Computed values

With PBEsol, we obtain for monoclinic SiSn [Cm] (-1% equibiaxial strain in (001)) a mean atomic volume of 29 A^3/atom.